DFT results

formula; space group; functional; calculated band gap E_g [eV]
Li2SrGeTe4; I-42m; HSE06; 0.7